monoclinic Hf0.5Zr0.5O2, space group P21/c, doped with erbium (6.25% of cation sites) and containing 1.56% compensating oxygen vacancies (lattice-matched to the polar phase's (001) plane under 0% biaxial strain, own minimum-energy orientation, cation disorder from a single Hf15Zr15Er2O63 SQS) was studied in r²SCAN+rVV10, where its average Bader charge per Er atom equals 2.20 e, its average Bader charge per Hf atom equals 2.72 e, its average Bader charge per Zr atom equals 2.68 e and its average Bader charge per O atom equals -1.35 e.
Within r²SCAN+rVV10, Er-substituted Pbca HfO2 (antipolar orthorhombic), Er/(all cations) = 18.8%, compensating O vacancy site fraction = 4.69% (fully relaxed, single Hf26Er6O61 SQS) (remark: a more distorted form of the stress-free antipolar phase is lower) is found to have an average Bader charge per Er atom of 2.21 e, an average Bader charge per Hf atom of 2.72 e and an average Bader charge per O atom of -1.38 e.
Within r²SCAN+rVV10, monoclinic Hf0.5Zr0.5O2, space group P21/c, doped with erbium (18.8% of cation sites) and containing 4.69% compensating oxygen vacancies (fully relaxed, single Hf13Zr13Er6O61 SQS) is found to have an average Bader charge per Er atom of 2.20 e, an average Bader charge per Hf atom of 2.72 e, an average Bader charge per Zr atom of 2.66 e and an average Bader charge per O atom of -1.36 e.
monoclinic HfO2, space group P21/c, doped with erbium (6.25% of cation sites) and containing 1.56% compensating oxygen vacancies (lattice-matched to the polar phase's (111) plane under -2% biaxial strain, own minimum-energy orientation, cation disorder from a single Hf30Er2O63 SQS) was studied in r²SCAN+rVV10 (remark: the monoclinic phase is strongly distorted), where its average Bader charge per Er atom equals 2.22 e, its average Bader charge per Hf atom equals 2.72 e and its average Bader charge per O atom equals -1.37 e.